DFT results

Task: estimate the DFT (r2SCAN) result for rhombohedral Cd5Mg2S7 (space group #160).
Answer: volume 24.6 Å³/atom

Task: estimate the hybrid DFT (HSE06) result for ZrV2C2 (space group Immm).
Answer: bulk modulus 201 GPa

Task: estimate the DFT (PBEsol) result for orthorhombic CaO6SrZr2 (space group #44).
Answer: theoretical band gap 3.71 eV

Q: What does hybrid DFT (HSE06) give for tetragonal In2OTe2 (space group #109) (remark: doubtful)?
A: The hole mass (harmonic mean over directions) is 0.280 m_e.